Calculated properties

Calculations on an O atom (bonded to 2 Ga and 1 Zn; 3.52 Å from the defect) at an O vacancy (charge +2; the missing O was bonded to 1 In, 1 Ga and 1 Zn; nearest metals In at 2.2 Å, Ga at 2.5 Å, Zn at 2.7 Å, Zn at 3.0 Å and Ga at 3.8 Å) in amorphous indium gallium zinc oxide with an atomic ratio of In:Ga:Zn = 1:3:2 with r²SCAN (remark: such values missed their lab check; a learned potential made the glass; includes a lasting rearrangement of the glass) yield a ¹⁷O quadrupolar coupling constant C_Q of 5.65 MHz and an electric-field-gradient (EFG) asymmetry η of 0.24.
Calculations on the gas-phase dissociative ionization e⁻ + HfCl4(NHMe2) → HfCl4 + HNMe2⁺ + 2 e⁻ with r²SCAN-D4//ωB97X-D3(BJ) (remark: not checked against measurements) yield a thermochemical threshold E<sub>th</sub>(0 K) of 9.01 eV.
Calculations on a recoiling N atom in Si<sub>3</sub>N<sub>4</sub> (silicon nitride) (β-Si<sub>3</sub>N<sub>4</sub>, PKA on a threefold axis and bonded to 3 Si, 182-atom supercell, 0 K, recoil direction ~3° from [-1010], 50° from the direction to a bonded neighbor, impact parameter 1.3 Å with the Si atom 1.1 Å ahead, single trajectory, recoil energy 14.3 eV) with PBEsol on r²SCAN geometries (remark: not checked against measurements) yield an excess energy of the relaxed damaged cell over the undamaged cell of 5.69 eV.
Calculations on the aqueous half-reaction [Ce(H2O)9]⁴⁺ + e⁻ ⇌ [Ce(H2O)8]³⁺ + H2O with PBE0-D3(BJ)/SMD//B3LYP-D4 with 12 explicit outer waters (remark: the method's mean absolute error on like measurements is 0.19 V) yield an E⁰ vs. standard hydrogen electrode of 2.32 V.
Calculations on orthorhombic NiSi (nickel monosilicide) (Pnma) (MnP-type, b < a < c, uniaxial tension along [110], all other stress components relaxed) with RPBE (remark: not well converged with the k-mesh, so an early peak may not be real) yield a true stress in tension at 8.1% strain of 13.0 GPa, a true stress in tension at 8.8% strain of 13.5 GPa, a true stress in tension at 10% strain of 14.5 GPa, a true stress in tension at 11.2% strain of 15.7 GPa, a true stress in tension at 12.5% strain of 16.5 GPa and a true stress in tension at 15% strain of 17.3 GPa.
With LAK on r²SCAN geometries, we obtain for 3C-SiC (F-43m) with Ge on 3.12% of the C sites (1.5×10²¹ cm⁻³) (periodic array of neutral dopants, at the undoped r2SCAN lattice, no spin-orbit coupling) (remark: not checked against measurements) a host-band free-carrier count per dopant of 0.00.
Calculations on Ga(iPr)3 adsorbed on hydroxylated α-Al2O3(0001), with 15.3 bridging OH per nm² (0.73 intact molecules per nm²) with r²SCAN+rVV10 (remark: not checked against measurements) yield an E<sub>ads</sub> (negative for stable adsorption) of -1.13 eV.
With HSE, we obtain for an O vacancy near the interface of SiO2 on Si3N4 (0.2 Å into the amorphous Si3N4 from interface 1, at a site bonded to 2 Si) (remark: one site in one model; the carrier is trapped on other atoms nearby; this method missed its lab check) a vertical charge transition level above the VBM of amorphous Si<sub>3</sub>N<sub>4</sub> (charge -1 → 0) of 1.89 eV, an E(q = 0, geometry of q = -1) − E(q = 0, relaxed geometry) of 1.56 eV and a configuration-coordinate difference ΔQ between the 0 and -1 charge states of 3.5 amu^½ Å.
Calculations on an isolated Ru adatom at the A-type step (square microfacet) of Pt(111) with transition-state theory on RPBE with PBEsol's prefactor (remark: the same calculation in r2SCAN+rVV10 missed its lab check on barriers; the adatom is metastable, as it's lower once it enters or rearranges the surface) yield a Γ<sub>edge</sub> per path for hops along the step foot at 25 °C of 0.023 s⁻¹, a Γ<sub>edge</sub> per path for hops along the step foot at 100 °C of 18 s⁻¹, a Γ<sub>edge</sub> per path for hops along the step foot at 250 °C of 35000 s⁻¹ and a Γ<sub>edge</sub> per path for hops along the step foot at 400 °C of 2.4e+06 s⁻¹.
Calculations on the reaction Ti(CH3CH(CH3)O)2* → Ti(CH3CH(CH3)O)* + CH3CH(CH3)O* on Al-terminated γ-TiAl(110) with rev-vdW-DF2 (remark: this method puts whole depositions too far uphill) yield a ΔE of reaction with adsorbates at infinite separation of 0.79 eV.
With DD-PBE0 on HSE06 geometries, we obtain for the O-Si pair (O<sub>i</sub>–Si<sub>Ga</sub>) in monoclinic InGaZnO<sub>4</sub> (IGZO) (P2/m) (Ga and Zn ordered in rows, charge 0, spin 1/2, about C1 symmetry, nucleus: In with 6 O at 2.14 to 2.26 Å, 3.59 Å from the atom with the most spin) (remark: this charge is never the stable one) a Voronoi spin population of the atom of 0.000 electrons.
Calculations on the gas-phase dissociative ionization e⁻ + TaCl4(StBu) → TaCl4 + StBu⁺ (rearranged) + 2 e⁻ with ωB97M-V//ωB97X-D3(BJ) (remark: not checked against measurements) yield a thermochemical threshold E<sub>th</sub>(0 K) of 8.89 eV.